First-principles data

Formula  Symmetry  System  Functional  Strain averaged over the two transverse directions [%]
SnCdTl2Te4  I-42m  +0.75% uniaxial deformation along [110]  PBE  -0.171
GeGa2Te4  R-3m  +1.5% uniaxial deformation along [0001]  rev-vdW-DF2  -0.285